First-principles data

SCAN+rVV10 gives As2GaIn3NSb (space group No. 8) (remark: doubtful: it includes the strain energy of another functional's geometry) an enthalpy of mixing ΔH_mix from the Cm end members In3GaAs3Sb and In3GaN3Sb of 127.6 meV atom⁻¹.